DFT results

At the DFT-HSE06 level, hexagonal CuNiMo(11-20) surface [P-6m2] (slab thickness = 4.1 Å) shows a work function of 4.86 eV.
At the HISS level, hexagonal SnNb4C2S(11-20) surface [P-6m2] (slab thickness = 8.1 Å) shows a theoretical band gap Eg of 0.00 eV.
According to r2SCAN+rVV10, an arsenic dopant on a phosphorus site (9-fold site) in hexagonal ZnRu3Mn3P4 [P-6m2] (1 in every 12 substituted) has a mean density of states in a window of roughly ±0.4 eV centred on EF of 0.444 states/eV per atom, a spin polarization around the Fermi energy of -13.05 %, a net magnetic moment of the simulation cell (spin only) of 27.69 μ_B and a largest atomic spin magnetic moment of 3.182 μ_B.
At the PBEsol+D3 level, orthorhombic La2OS2(010) surface [Cmc2_1] (slab thickness = 22.9 Å) shows an E_vac − E_CBM of 2.66 eV.
According to PBEsol0, neutral hydrogen in an interstitial position in trigonal LaSrNaF6 [P3] (27 atoms per supercell) has a theoretical max. energy gap near EF of 6.104 eV, a theoretical HOMO-LUMO energy gap ΔEHL of 6.104 eV, a net magnetic moment of the simulation cell (spin only) of 1 μ_B and a largest atomic spin magnetic moment of 0.764 μ_B.
According to BEEF-vdW, monoclinic Tl2Ag2USe4(010) surface [C2/m] (slab thickness = 4.2 Å) (remark: doubtful: it includes the strain energy of another functional's geometry) has a surface energy γ of 0.40 J/m².
At the MACE-MPA-0 (machine-learned potential) level, a neutral vacancy on the rhodium sublattice (site 2 of 4) in kingstonite (Rh3S4) (42-atom cell, S-rich growth conditions) shows a ΔEf of 0.64 eV.
At the PET-OMat-S (machine-learned potential) level, neutral silicon on the germanium site in tetragonal Ni5GeSi [P4/mmm] (28-atom cell, μi = μi(pure element)) shows a ΔEf of -0.60 eV.
At the DFT-PBEsol level, a neutral gallium interstitial in tetragonal Ga4Eu [I4/mmm] (25 atoms per supercell) (remark: doubtful: the result may have an error that comes from the set-up or the analysis) shows a maximum displacement of a host atom from its unrelaxed position of 2.252 Å.
At the DFT-HSE06 level, a neutral lead interstitial in monoclinic Pb2CaSrTe4 [P2/m] (32 atoms per supercell) shows a theoretical max. energy gap near EF of 1.053 eV and a theoretical HOMO-LUMO energy gap ΔEHL of 1.053 eV.
According to DFT (LDA), neutral aluminum on the magnesium site (next to 2 Cu and 10 Mg) in hexagonal AlCuMg14 [P-6m2] (48 atoms per supercell) (remark: doubtful) has a mean density of states in a window of roughly ±0.4 eV centred on EF of 0.316 states/eV per atom.
At the MS0 level, monoclinic Sn2Pb5Se7(010) surface [C2/m] (slab thickness = 13.4 Å) shows an E_vac − E_CBM of 3.61 eV.